DFT results

1. PdCoSi2 (Pmc21, #26): PET-OMat-S (machine-learned potential) (remark: without LO-TO splitting) highest-frequency Γ mode without LO–TO splitting 405 cm-1